Simulation summary

When LaMgPd2Zn (I-4m2) is calculated with hybrid DFT (HSE06), the density of states within about 0.2 eV of the Fermi level is 0.395 states/eV per atom.

When PdTl₂F₆ (Fm3̄m) is calculated with hybrid DFT (HSE06), the computed smallest direct gap is 3.703 eV.

We ran vdW-DF2 on ZrTiAu (Imma) (on the lattice of ZrTiIr) and found that its computed band gap is 0.0 eV.

When Hf₂TiTaN (P4/mmm) is calculated with MS-PBEl, the formation energy is -0.7 eV/atom.

When Ti₃NiPd₂Ge₃ (Amm2) (+4.5% uniaxial strain along [100]) is calculated with r²SCAN+SOC, the density of states within about 0.2 eV of the Fermi level is 0.584 states/eV per atom, the energy relative to the unstrained cell is 13.79 meV/atom and the uniaxial stress, positive in tension is 6.842 GPa.

When Co₂Ga₃ (P3̄m1) is calculated with AM05, the density of states within about 0.2 eV of the Fermi level is 0.821 states/eV per atom.

When Ge₃S₂Se₃Te (P3m1) (on the lattice of Hf3S2Se3Te) is calculated with hybrid DFT (HSE06), the density of states within about 0.2 eV of the Fermi level is 0.323 states/eV per atom.

When HfZrPtS₆ (P3m1) is calculated with BEEF-vdW, the hole mass (harmonic mean over directions) is 1.807 m_e.

We ran PET-OMAD-S (machine-learned potential) on Pb₂SSe (R3̄m) and found that its volume is 27 Å³/atom.

When Al3Ni2 (Immm) (-1% biaxial strain in the (100) plane) is calculated with PBEsol+DMFT, the computed band gap is 0.0 eV.

When Nb₂Ga₃Pd₃ (C222) is calculated with HSEsol, the volume is 15 Å³/atom.

We ran hybrid DFT (HSE06) on Mg₂SiO₄ (P3̄m1) (+1.5% biaxial strain in the (0001) plane, other dimensions held) and found that its computed smallest direct gap is 6.474 eV. Experiment gives unstrained Mg2SiO4 (forsterite, olivine, Pnma) a band gap of 8.8 eV (approximate).